[r2SCAN] BaNa2GeSSe3 [Cm], +2% biaxial strain in the (001) plane: electron effective mass m* = 0.51 m0
[PBEsol] Pb3CdTe4 [R-3m], +2.4% biaxial strain in the (0001) plane: electron effective mass m* = 0.13 m0
[PBEsol] C5Si4Zr [P3m1]: electron effective mass m* = 0.68 m0
[rev-vdW-DF2] InSeI (indium selenoiodide) [P3m1], lattice parameters set to InSeBr values: electron effective mass m* = 0.29 m0
[HSE06+D3(BJ)] C4H8N10O8 [P-1] (remark: doubtful): electron effective mass m* = 4.08 m0
[r2SCAN] La6BiSbSe6 [Cm]: electron effective mass m* = 0.51 m0
[HSE06] AlGa6PSb6 [Imm2], (001) biaxial strain, ε∥ = -3%, ε⊥ = 0: electron effective mass m* = 0.26 m0
[HSE06+D3] C6H8B2O4 [P-1]: electron effective mass m* = 1.67 m0
[r2SCAN] anticotunnite lithium oxide, -1.5% axial strain in the [001] direction (remark: doubtful: the differences between the cells may be largely numerical noise or rounding): electron effective mass m* = 0.83 m0
[r2SCAN] CsMg4SbAs2 [P4/mmm], +1% biaxial strain in the (100) plane (remark: doubtful): electron effective mass m* = 0.24 m0
[r2SCAN] Sr2Ta2O7 (strontium pyrotantalate) [Cmcm]: electron effective mass m* = 0.74 m0
[PBEsol] Cs2AuBi [Cmcm], -3% biaxial strain in the (100) plane: electron effective mass m* = 0.54 m0
[r²SCAN+D3(BJ)] F6PaRb [Cmme], at a pressure of 7.5 GPa (remark: doubtful): electron effective mass m* = 6.11 m0
[LDA] CsHgN3O6 [R3]: electron effective mass m* = 0.42 m0
[TASK] MgCdZn2O4 [I-4m2]: electron effective mass m* = 0.26 m0
[PBEsol] RbPbBr3 (rubidium lead bromide) [R-3c]: electron effective mass m* = 0.39 m0
[EV93] Pt2S3Se3Sn [P3m1], biaxially strained by -1.6% in the (0001) plane (remark: doubtful): electron effective mass m* = 0.51 m0
[TASK] Al4GaNP4 [Imm2], -1% axial strain in the [001] direction (remark: doubtful: the differences between the cells may be largely numerical noise or rounding): electron effective mass m* = 0.30 m0
[TM] hexagonal yttrium oxide [P-3m1]: electron effective mass m* = 0.80 m0
[r²SCAN+D3(BJ)] C9H5N [P-1], +1.5% biaxial strain in the (001) plane, other dimensions held: electron effective mass m* = 2.19 m0
[HSE06] ordered Sn0.25Ge0.25Si0.5O2 [Pm], lattice parameters set to TiGeSi2O8 values: electron effective mass m* = 0.40 m0
[PBEsol] ordered In0.5Al0.5Sb0.5As0.5 [Pmm2]: electron effective mass m* = 0.04 m0
[TASK] BaHgKSb [P-43m] (remark: doubtful): electron effective mass m* = 1.21 m0
[HSE06] m-zirconia, shear strain of +6.75% between the [100] and [010] directions: electron effective mass m* = 1.87 m0